{"compound": "D022 VNi₃", "method": "r²SCAN", "density [g/cm³]": 8.68, "energy above competing phases [meV/atom]": -47, "cohesive energy [eV/atom]": 4.88, "states at Fermi level [per eV per atom]": 0.55}
{"compound": "alpha-B2O3", "space_group": "P3121", "observed": "density 2.56 g/cm³ (B2O3-I (hexagonal)), cohesive energy 6.4718 eV per atom (hexagonal, 0 K)", "method": "r²SCAN", "density [g/cm³]": 2.53, "energy above competing phases [meV/atom]": -1885, "cohesive energy [eV/atom]": 6.69}
{"compound": "Pd13 Te3", "space_group": "#227", "method": "r²SCAN", "density [g/cm³]": 11.22, "energy above competing phases [meV/atom]": 9, "cohesive energy [eV/atom]": 3.97, "states at Fermi level [per eV per atom]": 0.54}
{"compound": "Bi3 Se4", "space_group": "#166", "method": "r2SCAN+rVV10", "density [g/cm³]": 7.69, "energy above competing phases [meV/atom]": 76, "cohesive energy [eV/atom]": 2.98, "states at Fermi level [per eV per atom]": 0.37}
{"compound": "Hf7TiO16", "space_group": "P1", "method": "r²SCAN", "density [g/cm³]": 9.78, "energy above competing phases [meV/atom]": 38, "cohesive energy [eV/atom]": 7.65}
{"compound": "Mn2In2Ge", "space_group": "P-3m1", "method": "r²SCAN", "density [g/cm³]": 7.05, "energy above competing phases [meV/atom]": 74, "cohesive energy [eV/atom]": 3.07, "states at Fermi level [per eV per atom]": 0.52}
{"compound": "In2 O1 Y4", "space_group": "#11", "method": "r²SCAN", "density [g/cm³]": 5.39, "energy above competing phases [meV/atom]": 40, "cohesive energy [eV/atom]": 4.75, "states at Fermi level [per eV per atom]": 0.33}
{"compound": "Co2 N1 Zr4", "space_group": "#227", "method": "r²SCAN", "density [g/cm³]": 7.33, "energy above competing phases [meV/atom]": 55, "cohesive energy [eV/atom]": 6.01, "states at Fermi level [per eV per atom]": 0.52}
{"compound": "Ca1 Pd4 Si2", "space_group": "#136", "method": "r²SCAN", "density [g/cm³]": 7.58, "energy above competing phases [meV/atom]": 21, "cohesive energy [eV/atom]": 4.74, "states at Fermi level [per eV per atom]": 0.51}
{"compound": "Cl4 Tb1 Tl1", "space_group": "#15", "method": "r2SCAN+rVV10", "density [g/cm³]": 4.32, "energy above competing phases [meV/atom]": 75}
{"compound": "Ca1 Cu2 Si2", "space_group": "#139", "method": "GGA-PBEsol", "density [g/cm³]": 4.71, "energy above competing phases [meV/atom]": -49, "states at Fermi level [per eV per atom]": 0.30}
{"compound": "B1 Ba3 O3 Sb1", "space_group": "#194", "method": "r2SCAN+rVV10", "density [g/cm³]": 5.04, "energy above competing phases [meV/atom]": -47, "cohesive energy [eV/atom]": 5.61}
{"compound": "S3 Y4 Zn1", "space_group": "#166", "method": "r²SCAN", "density [g/cm³]": 4.86, "energy above competing phases [meV/atom]": 25, "cohesive energy [eV/atom]": 5.14, "states at Fermi level [per eV per atom]": 0.50}
{"compound": "La3HfPd12", "space_group": "P4/mmm", "method": "r²SCAN", "density [g/cm³]": 10.90, "energy above competing phases [meV/atom]": 6, "cohesive energy [eV/atom]": 5.04, "states at Fermi level [per eV per atom]": 0.21}
{"compound": "Au1 O4 V1", "space_group": "#2", "method": "r2SCAN+U", "density [g/cm³]": 7.20, "energy above competing phases [meV/atom]": 70}
{"compound": "Co1 Ge1 Hf1", "space_group": "#62", "method": "r²SCAN", "density [g/cm³]": 11.38, "energy above competing phases [meV/atom]": -74, "cohesive energy [eV/atom]": 5.64, "states at Fermi level [per eV per atom]": 0.41}
{"compound": "Na₂(C₃H₆O₄SCl)₂·H₂O", "space_group": "#15", "method": "r2SCAN+rVV10", "density [g/cm³]": 1.85, "energy above competing phases [meV/atom]": 166, "cohesive energy [eV/atom]": 4.14}
{"compound": "Cd2 Mg1 Te3", "space_group": "#36", "method": "r²SCAN", "density [g/cm³]": 5.03, "energy above competing phases [meV/atom]": 4, "cohesive energy [eV/atom]": 2.51}
{"compound": "rocksalt ZrC", "observed": "density 6.46 g/cm³ (B1, directly measured density), cohesive energy 360 kcal/mol", "method": "r²SCAN", "density [g/cm³]": 6.56, "energy above competing phases [meV/atom]": -65, "cohesive energy [eV/atom]": 7.65, "states at Fermi level [per eV per atom]": 0.13}
{"compound": "Al1 Pt1 Y4", "space_group": "#216", "method": "r²SCAN", "density [g/cm³]": 6.08, "energy above competing phases [meV/atom]": -9, "cohesive energy [eV/atom]": 4.97, "states at Fermi level [per eV per atom]": 0.92}
{"compound": "Cd2 O8 Pt3", "space_group": "#12", "method": "r2SCAN+U", "density [g/cm³]": 9.34, "energy above competing phases [meV/atom]": 27}
{"compound": "Hf2SiAs3", "space_group": "P-4m2", "method": "r²SCAN", "density [g/cm³]": 9.33, "energy above competing phases [meV/atom]": 11, "cohesive energy [eV/atom]": 5.13, "states at Fermi level [per eV per atom]": 0.27}
{"compound": "La1 Mn1 O6 Sb1", "space_group": "#149", "method": "r²SCAN", "density [g/cm³]": 5.75, "energy above competing phases [meV/atom]": -39, "cohesive energy [eV/atom]": 5.38}
{"compound": "H1 La2 O1 Pb1", "space_group": "#119", "method": "r2SCAN+rVV10", "density [g/cm³]": 7.61, "energy above competing phases [meV/atom]": -30, "cohesive energy [eV/atom]": 5.18, "states at Fermi level [per eV per atom]": 0.23}